DFT results

Calculations on the Rb + In system (two neutral atoms in free space) (lowest electronic state found, head-on collision, by centre-of-mass energy) with scalar-relativistic ωB97M-V (remark: not checked against measurements) yield a closest-approach distance at 1000 eV of 0.683 Å and a closest-approach distance at 3000 eV of 0.4798 Å. Calculations on XeF₂ on amorphous Al₂O₃ with 7.2 OH/nm² (coverage 0.90 per nm², intact) with r²SCAN+rVV10 (remark: not checked against measurements; one small patch, and a learned potential made the glass; the surface is metastable, as it has a lower form; at best metastable, as a reacted form is lower in r2SCAN+rVV10) yield an adsorption energy, negative when adsorption is favourable of -0.92 eV. Calculations on a Ga atom (neighbours O at 1.81, 1.82 and 1.84 Å; nearest metal Ga at 2.75 Å; 2.63 Å from the defect) at an O vacancy (charge +1; the missing O was bonded to 3 Ga; nearest metals Ga at 1.5 Å, Ga at 2.2 Å, Ga at 2.6 Å, Zn at 3.3 Å and Ga at 3.3 Å) in amorphous Ga-Zn oxide (Ga:Zn = 2:1) with r2SCAN (remark: not checked against measurements; a learned potential made the glass; this method's Ga and In couplings were 30 to 70% too small in two measured radicals; the isotropic part lacks core polarization; this form is never the stable one in HSE06) yield an A_iso(⁶⁹Ga) of 824 MHz, a smallest-magnitude ⁶⁹Ga A-tensor principal value of 765 MHz, an intermediate-magnitude principal value of the ⁶⁹Ga hyperfine tensor of 768 MHz and a ⁶⁹Ga hyperfine coupling A_zz (largest-magnitude principal value) of 939 MHz. With transition-state theory on rev-vdW-DF2//r²SCAN+rVV10, we obtain for the reaction Si2H6(g) → Si2H5* + H* (dissociative adsorption) at the two atoms of one dimer (bare Ge and bare Ge) on clean Ge₀.₈₇₅Sn₀.₁₂₅(001)-(2×1) surface of a layer commensurate with the germanium lattice (−1.9% in-plane strain) (2.56 nm² cell) (remark: r2SCAN+rVV10 missed its lab check on barriers; one random arrangement of the alloy) a log10 of the gas-surface reaction rate in s⁻¹ per free site at a reactant gas pressure of 1 Torr and 300 °C of -0.1, a log10 of the gas-surface reaction rate in s⁻¹ per free site at a reactant gas pressure of 1 Torr and 400 °C of 0.2, a log10 of the gas-surface reaction rate in s⁻¹ per free site at a reactant gas pressure of 1 Torr and 500 °C of 0.4, a log10 k_ads→TS (k in s⁻¹) at 300 °C of 7.0, a log10 k_ads→TS (k in s⁻¹) at 400 °C of 7.7 and a log10 k_ads→TS (k in s⁻¹) at 500 °C of 8.3. With B2GP-PLYP-D3(BJ)//ωB97X-D3(BJ), we obtain for the gas-phase EI fragmentation pathway NH₂OH + e⁻ → H₂NO + H⁺ + 2e⁻ (parent molecule: hydroxylamine) (remark: this method's mean absolute error is over its lab check's limit) a thermodynamic energy threshold E_thr at 0 K of 16.67 eV. With ωB97M-V without VV10//ωB97X-D3(BJ), we obtain for gaseous NsBu2 (name: di-sec-butylaminyl radical) (remark: not checked against measurements) a mean electronic polarisability at zero frequency of 16.4 Å3. With PBE0-D3(BJ), we obtain for gaseous Ti(C5Me5)(NEtMe)3 a min. d(Ti-C) (central atom–ligand) of 2.398 Å, a longest center-to-ligand Ti-C distance of 2.465 Å, a r(Ti-N) between the central atom and the ligand of 1.928 Å, an intrinsic atomic orbital charge on the central Ti of 1.30 e and a q_Bader(Ti), central atom of 2.04 e. With rev-vdW-DF2//r²SCAN+rVV10, we obtain for the reaction F(g) → F(surface) on Si(100)-p(2×2) + 5.1 F/nm², adsorbed on the bare buckled-dimer surface (1.18 nm² cell) (remark: r2SCAN+rVV10 missed its lab check on metals) an average ΔE of reaction over the coverage range from zero to the present coverage of -5.77 eV. With r²SCAN with a full core hole, we obtain for an O atom (neighbours Ga at 1.79 Å (which has 4 O), Zn at 1.90 Å (4 O), In at 2.06 Å (6 O)) in amorphous oxide with a metal composition of In:Ga:Zn = 4:1:1 (defect-free, quenched sample 1, 1 eV broadening, energy scale calibrated to ZnO's measured peak) (remark: such values missed their lab check; a learned potential made the glass) an O K-edge onset energy (σ = 0.25 Mb) of 532.49 eV, an O K-edge absorption centroid position in the 528–548 eV window of 538.79 eV, an O K-edge NEXAFS peak position (1st of 3) of 534.3 eV, a photon energy of O K-edge absorption peak 2 of 3 of 539.0 eV and a position of the 3rd of 3 oxygen K-edge X-ray absorption peaks of 543.5 eV. With transition-state theory on r²SCAN+rVV10, we obtain for the reaction O-H* + HfCp2Me2 → O-Hf(C5H5)2Me* + CH4 (HfCp2Me2 = bis(cyclopentadienyl)dimethylhafnium) at a full inhibitor layer of butylphosphonic acid (bound by BuPO3H2 + OH* → PC4H10O3* + H2O; 3.4 per nm²) on OH-terminated amorphous SiO₂ (4.1 OH nm⁻²) (1.45 nm² cell, gas at 10 Pa) (remark: not checked against measurements; from a constrained structure, not a true saddle; one patch of a glass that a learned potential made; the slab has a lower form; with estimated vibrations) a base-10 logarithm of the Arrhenius A factor for reaction from the adsorbed precursor state in s⁻¹ at 250 °C of 12.1 and a log10 of the rate constant from the adsorbed state in s⁻¹ at 250 °C of -20.5. With r2SCAN, we obtain for layered hexagonal (held flat) Al0.67Sc0.33N with P on 8.33% of the anion sites (stress-free, one quasi-random Al32Sc16P4N44 cell) (remark: not checked against measurements) an energy relative to the wurtzite phase of 201.1 meV per formula unit. Calculations on SiHI2 adsorbed on Si-terminated PtSi(011) (axes b < a < c) precovered with 3.8 CH2CHCH2 per nm² (1.58 nm² cell) with optB88-vdW//rev-vdW-DF2 (remark: the same calculation in rev-vdW-DF2 missed its lab check on clean surfaces) yield an energy of formation from HI(g), SiH₄(g) and H₂(g) of -2.47 eV and a change in adsorbate binding energy from the clean surface (positive = weakened, negative = strengthened) of 0.25 eV. With RPBE on rescaled rev-vdW-DF2 geometries, we obtain for substitutional Pt at a lattice site 2.2 Å below the stepped Rh(211) surface (remark: the same calculation in rev-vdW-DF2 missed its lab check on pure metals) a Pt_Rh defect formation energy with chemical potentials from solid Pt and solid Rh of -0.05 eV and a seg. energy (ref. like site at depth 4.5 Å, negative favors this site) of 0.01 eV. With DD-PBE0 on HSE06 geometries, we obtain for P on C's site next to a vacancy of C in 4H-SiC in P63mc (4H polytype, charge +2, spin 1/2, on the quasi-cubic site of C and the quasi-cubic site of C, about C1 symmetry, nucleus: Si with 3 C at 1.83 to 1.87 Å, with the most spin) a spin density integrated over the atom's Voronoi cell of 0.196 electrons. With harmonic transition-state theory on RPBE//rev-vdW-DF2, we obtain for the reaction MoO(PhEt)* → Mo(PhEt)* + O* on Mo(321) (PhEt: ethylbenzene) a log10(k_f/s⁻¹) at 200 °C of 3.0, a log10(k_f/s⁻¹) at 300 °C of 4.7, a log10(k_f/s⁻¹) at 400 °C of 5.9 and a log₁₀(k_−1/s⁻¹), reverse step, per site with θ = 1 for each reacting adsorbate, T = 300 °C of 5.6. Calculations on the reaction O-H* + (O)2Hf(NMe2)2* → (O)3Hf(NMe2)* + HNMe2 (later ligand exchange; following O-H* + Hf(NMe2)4 → O-Hf(NMe2)3* + HNMe2 and then O-H* + O-Hf(NMe2)3* → (O)2Hf(NMe2)2* + HNMe2; the grafted Hf is bonded to four O of the surface) on hydroxylated monoclinic HfO2(-111), with 2.3 terminal OH and 2.3 bridging OH per nm² (1.31 nm² cell) with r²SCAN+rVV10 (remark: may be largely strain; the initial surface has a lower form) yield a zero-point correction to ΔE_rxn, to the separated products of 0.01 eV. Calculations on the gas-phase reaction LaCp3 → LaCp2 + Cp with a collision-limit estimate on r²SCAN-D4//PBE0-D3(BJ) (remark: not checked against measurements) yield a log₁₀ of the upper-bound high-pressure-limit rate coefficient in s⁻¹ at 200 °C of -23.5, a log₁₀ of the upper-bound high-pressure-limit rate coefficient in s⁻¹ at 300 °C of -15.8 and a log₁₀ of the upper-bound high-pressure-limit rate coefficient in s⁻¹ at 400 °C of -10.5. Calculations on Zn/Zr co-doped rocksalt AlN with 8.33% Zn and 8.33% Zr on the cation sites (stress-free, one quasi-random Al40Zn4Zr4N48 cell) with LDA (remark: not checked against measurements) yield a cell length a of 4.099 Å. With LC-ωPBE-D3(BJ)/SMD//B3LYP-D4, we obtain for the aqueous cleavage of the Si-N bond of Si(NHSiH3)2F-NHSiH3 (a cluster model of silicon nitride) by HF with HCl (3 further explicit waters, etchant at 1 mol/L, its parts already together, an alternative to the lowest path found, associative path) (remark: this method missed its lab check; ωB97M-V's Si-N barriers are far below those from measured etch rates) a ΔG‡ at 25 °C (maximum rise in G from the reactants or any prior minimum) of 49.6 kJ mol⁻¹. With PBEsol, we obtain for the 8-formula-unit SrTiO₃ perovskite supercell with 3 La substituted for Sr and 3 Al for Ti (one quasi-random cell, stress-free, space group P1, pseudocubic axes a ≤ b ≤ c) (remark: the same calculation in r2SCAN+rVV10 missed its lab check; omits the quantum motion that keeps real SrTiO3 non-polar) a polar soft-mode frequency ω_SM along a of 96 cm⁻¹, a wavenumber of the soft transverse optical phonon polarised along b of 38 cm⁻¹, a soft-mode frequency ω_s in the c direction of 160 cm⁻¹, an a-axis soft-mode contribution normalized to the a-axis ionic dielectric constant of 0.11, a proportion of the ionic dielectric response along b arising from the soft phonon of 0.19 and a fractional soft-mode contribution to ε_ion along c of 0.32. Calculations on the point defect Zr(Ge) in zinc blende Ge₀.₅Si₀.₅ (ordered model, neutral, Zr relaxed off the site, 1e20 defects/cm³) with PBEsol (partly with r²SCAN force constants) + T-matrix and Boltzmann transport (remark: the same calculation in r2SCAN missed its lab check; from a small supercell, whose images affect the defect strongly; the real, disordered material conducts heat much less well) yield a lattice thermal conductivity κ_L at 300 K in the mass-only approximation for defect scattering of 99.4 W m⁻¹ K⁻¹ and a LTC at 300 K with the defect modelled solely by changes in interatomic force constants of 39.7 W m⁻¹ K⁻¹. Calculations on the dissociation of adsorbed SiH₂Cl₂ into adsorbed SiHCl₂ and H on Co/Si-terminated CoSi(100) with 20.5 preadsorbed Co atoms per nm² (1.17 nm² cell) with harmonic transition-state theory on optB88-vdW//rev-vdW-DF2 (remark: the same calculation in rev-vdW-DF2 missed its lab check on clean surfaces' barriers; it may split as it lands; the saddle is mainly another motion than the bond's breaking; further bonds break past the saddle) yield a log10(k_f/s⁻¹) at 200 °C of 11.8, a log10(k_f/s⁻¹) at 300 °C of 11.9 and a log10(k_f/s⁻¹) at 400 °C of 11.9. With RPBE at r²SCAN's lattice, we obtain for N on O's site in InGaZnO4 in P2/m (Ga and Zn ordered in rows, charge +4, C1 symmetry, local vibrational mode: the 3rd highest of 3 found about its light atoms, mostly of atoms other than the defect's N) (remark: its lab check passed, but had no case like this; further local modes may be missing) an ω_harm of 733 cm⁻¹. With r²SCAN+rVV10, we obtain for Pca2_1 HfO₂:Zr (25% of cation sites) with the dopants placed in successive adjacent cation planes perpendicular to the polar phase's c axis (stress-free, Hf24Zr8O64 cell, single domain, axis 1 the long one and 3 along the polarization as counted from fluorite) (remark: not checked against measurements) a stiffness tensor element c44 of 96 GPa, a stiffness tensor element c55 of 98 GPa and a stiffness tensor element c66 of 139 GPa. With r²SCAN+rVV10, we obtain for a short-circuited Cu(110)/Hf₀.₅Zr₀.₅O₂(001)/Cu(110) capacitor with a polar Pca2_1 film (8 cation planes thick, ordered alloy, fcc Cu strained to fit the film, abrupt single-domain model, polarization counted from cubic fluorite, at the interface that the polarization points away from) (remark: not checked against measurements) a d(outermost film cations–first electrode plane) of 2.66 Å, a corrugation of the electrode plane nearest the film of 0.31 Å, a net Bader charge on the half of the electrode adjacent to the interface of 2.38 e/nm², a mean Bader charge q_Bader of the film's outermost O of -1.25 e and a maximum height of the film's O atoms above its outermost cation plane of 1.29 Å. With HSE06 (relaxed in HSE06), we obtain for O interstitial in amorphous In-Ga-Zn-O (In:Ga:Zn = 1:3:2) (at a site where it rests at charge 0 as a peroxide ion, with O bonded to Ga at 1.87 Å, Zn at 2.03 Å, and O bonded to Zn at 2.13 Å, In at 2.20 Å) (remark: a learned potential made the glass; not checked against measurements, and a related check on crystals missed; the RPA puts such levels lower in energy; one site in one model; includes a lasting rearrangement of the glass) an E_c − ε(2-/0) of 1.07 eV. With optB88-vdW//rev-vdW-DF2, we obtain for the reaction CH3C(N)NCHO* + O* → CH3C(N)NCO* + OH* on Cu(111) (remark: not checked against measurements) an energy change of the surface reaction, each species adsorbed on its own of -0.03 eV. Calculations on an In atom (bonded to 5 O at 2.04 to 2.24 Å) in amorphous oxide with a metal composition of In:Ga:Zn = 1:2:1 (defect-free, quenched sample 1) with r²SCAN with semicore states (remark: such values missed their lab check, which had only other elements; a learned potential made the glass) yield a QCC C_Q for In-115 of -398 MHz. Calculations on interstitial Mg diffusion in monoclinic zirconium oxide (path: the lowest for long-range travel, charge +2) with r2SCAN (remark: a rival form or path lies close; it may have changed its form; not checked against measurements) yield a diffusion barrier at -2% equibiaxial strain in the (001) plane of 2.451 eV and a diffusion barrier at +2% equibiaxial strain in the (001) plane of 2.327 eV. Calculations on the point defect Fᵢ in BN (boron nitride) in F4̄3m, #216 (charge -1, no free-carrier scattering, 1e20 defects/cm³, 300 K, relaxation-time approximation) with PBEsol (partly with r²SCAN force constants) + T-matrix and Boltzmann transport (remark: the same calculation in r2SCAN missed its lab check on dopants that give free carriers; the defect's scattering is probably a little low) yield a frequency below which phonons contribute 50% of κ_L of 5.9 THz and a phonon mean free path at 50% cumulative thermal conductivity of 510 nm. With r²SCAN+rVV10//rev-vdW-DF2, we obtain for CCCC(a) → CCC(a) + C(a) on IrSi(011) (Si termination, b < a < c) (remark: not checked against measurements) an energy change of the surface reaction, each species adsorbed on its own of 0.91 eV. With PBE0-D3(BJ)/SMD//B3LYP-D4, we obtain for the aqueous cleavage of the Ge-Cl bond of Ge(OH)3-Cl by OH⁻ (3 further explicit waters, etchant at 1 mol/L, associative path) (remark: this method missed its lab check) a ΔG(separated reactants → reactant complex) at 25 °C of -26.6 kJ mol⁻¹, a Gibbs free energy of the first intermediate (adduct) relative to the separated reactants at 25 °C of 8.4 kJ mol⁻¹, a ΔG(IM2) relative to isolated reactants (adduct, T = 25 °C) of 12.7 kJ mol⁻¹ and a ΔG of the product complex vs. separated reactants (25 °C) of -78.2 kJ mol⁻¹.